{"compound": "perovskite polymorph of SrTiO₃", "system": "(111) layer biaxially strained by -0.5%, P1̄ space group, pseudocubic axes a, b, c sorted from shortest to longest", "method": "r²SCAN+rVV10", "remark": "not checked against measurements; its symmetry isn't settled", "lattice constant a [Å]": 3.884, "lattice constant b [Å]": 3.887, "lattice constant c [Å]": 3.893, "volume per formula unit [Å³]": 58.77, "mean bond angle at the anions that join octahedra [degrees]": 173.3, "largest deviation of a cell angle from 90° [degrees]": 0.4}
{"compound": "TiC", "space_group": "Fm-3m", "system": "interstitial W", "method": "r2SCAN", "remark": "not checked against measurements; a lower, disordered structure isn't counted; it pushes an atom of Ti off its site", "solution energy (against bulk W) [eV]": 8.89}
{"compound": "hydroxylated α-Al2O3(1-102), with 4.1 terminal OH and 4.1 bridging OH per nm²", "system": "reaction O-H* + SiMe3(NMe2) → O-SiMe3* + HNMe2 (first ligand exchange), 1.22 nm² surface cell", "method": "rev-vdW-DF2//r²SCAN+rVV10", "remark": "not checked against measurements", "reaction energy (from the separated reactants to the separated products, at the best site found) [eV]": -0.94}
{"compound": "C on S's site in free-standing monolayer MoS2 (2H) under 2% biaxial tension", "method": "rev-vdW-DF2", "most stable charge with Fermi level in mid gap [e]": 0.00}
{"compound": "SiHI3 adsorbed on Si-terminated tetragonal MoSi2(112)", "method": "detailed balance with unit sticking on optB88-vdW//rev-vdW-DF2", "remark": "the same calculation in rev-vdW-DF2 missed its lab check on binding energies; a pose with a barely broken bond is lower; some starts fell apart, so it may be short-lived", "log10 of the desorption rate constant in s⁻¹ (200 °C)": 8.6, "log10 of the desorption rate constant in s⁻¹ (300 °C)": 10.0, "log10 of the desorption rate constant in s⁻¹ (400 °C)": 11.0}
{"compound": "unsupported (001) thin film of I41/amd anatase TiO₂ with a thickness of 6 metal-atom layers", "system": "clean surface", "method": "LDA on r²SCAN+rVV10 geometries", "remark": "not checked against measurements; these methods wrongly put other TiO2 phases below rutile", "energy relative to the bulk rutile (P42/mnm) phase [meV per cation]": 357.9, "energy of the crystal that it was cut from relative to the bulk rutile (P42/mnm) phase [meV per cation]": -35.8}
{"compound": "amorphous oxide with a metal composition of In:Ga:Zn = 1:1:4", "system": "O atom (bonded to 2 In, 1 Ga and 1 Zn; 3.06 Å from the defect) at interstitial H (charge -1; as H on metal; nearest metals Zn at 1.6 Å, Zn at 1.8 Å, In at 2.9 Å, Zn at 3.0 Å and In at 3.3 Å)", "method": "r2SCAN", "remark": "such values missed their lab check; a learned potential made the glass; usually not the lowest form at this charge", "quadrupole coupling C_Q of ¹⁷O [MHz]": -2.70, "field-gradient asymmetry η": 0.66}
{"compound": "wz-Al₀.₇₅Sc₀.₂₅N with O impurities on 6.25% of anion lattice sites, compensated by vacancies on 2.08% of cation lattice sites", "system": "(0001) layer biaxially strained by -2%, one quasi-random Al₃₅Sc₁₂N₄₅O₃ structure, one polar domain", "method": "r²SCAN+rVV10", "remark": "not checked against measurements", "piezoelectric constant e33 [C/m²]": 1.57, "piezoelectric constant e31 [C/m²]": -0.75, "piezoelectric constant e15 [C/m²]": -0.41, "piezoelectric constant e31,f of a clamped film [C/m²]": -1.41}
{"compound": "amorphous InGaZnO4 of low density (5.53 g/cm³)", "system": "Zn atom (bonded to 6 O; 3.95 Å from the defect) at an O vacancy (charge 0; the missing O was bonded to 2 In and 1 Ga; nearest metals Ga at 1.8 Å, In at 1.8 Å, In at 2.7 Å, Ga at 2.9 Å and Zn at 3.3 Å)", "method": "r2SCAN", "remark": "such values missed their lab check; a learned potential made the glass", "quadrupole coupling C_Q of ⁶⁷Zn [MHz]": -28.7, "field-gradient asymmetry η": 0.75}
{"compound": "polar Pca2₁ phase of ZrO₂ with 6.25 cat.% Gd and compensating vacancies on 1.56% of O sites", "system": "in-plane cell vectors of the polar phase's (001) plane scaled by +3% biaxial strain, own orientation of lowest energy, one special quasi-random Zr₃₀Gd₂O₆₃ cell", "method": "r2SCAN", "remark": "not checked against measurements", "shortest edge of the pseudocubic cell [Å]": 5.011, "middle edge of the pseudocubic cell [Å]": 5.252, "longest edge of the pseudocubic cell [Å]": 5.451}
{"compound": "adsorbate-free Ru(0001)", "system": "C atom (in C9H15Pt; bonded to 2 H and C, and to Ru of the surface) of the adsorbed product of the step Pt(MeCp)Me3 → C9H15Pt* + H* (Pt(MeCp)Me3 dissociates at a C-H bond of the ring's methyl), surface concentration Γ = 0.99 nm⁻²", "method": "r²SCAN on r²SCAN+rVV10 geometries", "remark": "the product may have lower forms", "Bader charge of C (ground state) [e]": -0.16, "Bader charge of C (with the core hole, counting its charge) [e]": -1.14, "adsorbate's gain of Bader electrons with the core hole (which overstates the charge transfer)": 0.74}
{"compound": "Al(CH₂CHCH₂)Cl* → AlCl* + CH₂CHCH₂* on Al/Rh-terminated RhAl(110)", "method": "harmonic transition-state theory on r²SCAN+rVV10//rev-vdW-DF2", "remark": "the same calculation in rev-vdW-DF2 missed its lab check on barriers", "log10 of the forward rate constant in s⁻¹ (200 °C)": 10.3, "log10 of the forward rate constant in s⁻¹ (300 °C)": 10.6, "log10 of the forward rate constant in s⁻¹ (400 °C)": 10.8, "log10 of the backward rate constant in s⁻¹ (300 °C, per site at unit coverages)": 7.3}
{"compound": "distorted form of the adsorbate-free c-TaN(100) surface", "system": "surface Ta atom (bonded to 5 N, and to Cl of the adsorbate; 0.6 Å below the adsorbate-free surface's top heavy atom; one of 4 alike) beside reacted SiCl4 (split into Si (on N) and 4 × Cl (on Ta)), surface concentration Γ = 0.65 nm⁻²", "method": "PBEsol ΔSCF on r²SCAN+rVV10 geometries", "remark": "its lab check passed, but had no case like this; the thin slab distorts; the surface is metastable, as it has a lower form; the slab is probably too thin, so it may be 0.4 eV off; its calibration, in a metal, may not carry over; other products may be lower", "core-level Ta 4f7/2 binding energy (from the Fermi level, calibrated to one measured line) [eV]": 23.77}
{"compound": "Al₃Sc(111) / TaN(0001) (WC type, N-terminated) coincidence interface containing interstitial C", "system": "areal solute density 1/0.87 nm⁻², commensurate 1:4 surface cells, θ = 0°, ε(TaN) = -1.6%, -1.6%", "method": "RPBE", "remark": "the same calculation in r2SCAN missed its lab check; an idealized interface, with no sites tried inside the TaN; the conductor would break within itself first; the fracture surfaces are metastable", "Rice-Wang change in the work of separation per solute atom (negative if embrittling) (solute on the TaN fracture surface) [eV]": -0.13}
{"compound": "indium gallium oxide (amorphous, 3 In per 1 Ga)", "system": "O atom (bonded to 4 In; 3.81 Å from the defect) at interstitial H (charge +1; as a hydroxyl; nearest metals In at 2.6 Å, In at 2.7 Å, In at 2.8 Å, Ga at 2.9 Å and In at 3.5 Å)", "method": "r2SCAN", "remark": "such values missed their lab check; a learned potential made the glass", "quadrupole coupling C_Q of ¹⁷O [MHz]": 2.10, "field-gradient asymmetry η": 0.69}
{"compound": "In₂O₃ bulk phase", "space_group": "Ia-3", "system": "etch reaction 1/2 In2O3(s) + 3 HCl(g) + 2 THF(g) → InCl3(THF)2(g) + 1.5 H2O(g)", "method": "rev-vdW-DF2//r²SCAN+rVV10", "remark": "only r2SCAN+rVV10 has a lab check's verdict", "overall reaction energy per atom removed [eV]": -2.03}